Computed values

amorphous InGaZnO4 quenched at 270 K/ps, In atom (neighbours O at 2.07, 2.12, 2.17, 2.18 and 2.20 Å; nearest metal In at 3.29 Å; 6.44 Å from the defect) at an O vacancy holding one H (charge 0; as H on metal; the missing O was bonded to 2 In and 1 Zn; nearest metals In at 2.0 Å, Zn at 2.1 Å, In at 2.6 Å, Ga at 3.2 Å and Ga at 3.3 Å) by HSE06 on r2SCAN geometries (remark: not checked against measurements; a learned potential made the glass; it may ionize in a larger cell; this method's Ga and In couplings were 30 to 70% too small in two measured radicals; the isotropic part lacks core polarization; this form is never the stable one in HSE06) → isotropic part of the ¹¹⁵In hyperfine tensor 246 MHz, ¹¹⁵In A-tensor principal value (smallest by absolute value) 243 MHz, A_mid(¹¹⁵In) (hyperfine principal value of intermediate magnitude) 243 MHz, strongest principal hyperfine coupling to the indium-115 nucleus 252 MHz
amorphous In-Ga-Zn-O (In:Ga:Zn = 1:2:1), In atom (neighbours O at 2.09, 2.15, 2.21 and 2.32 Å; nearest metal Zn at 2.86 Å; 1.78 Å from the defect) with the most spin in its sphere at an O vacancy with one H 3.4 Å away (charge 0; as H on metal; the missing O was bonded to 1 In, 2 Ga and 1 Zn; the metals nearest to the vacant site are In at 1.8 Å, Zn at 2.0 Å, Ga at 2.5 Å, Ga at 3.2 Å and Ga at 3.3 Å) by r²SCAN (remark: not checked against measurements; a learned potential made the glass; this method's Ga and In couplings were 30 to 70% too small in two measured radicals; the isotropic part lacks core polarization; this form is never the stable one in HSE06) → isotropic part of the ¹¹⁵In hyperfine tensor 5034 MHz, ¹¹⁵In A-tensor principal value (smallest by absolute value) 4927 MHz, A_mid(¹¹⁵In) (hyperfine principal value of intermediate magnitude) 4930 MHz, strongest principal hyperfine coupling to the indium-115 nucleus 5245 MHz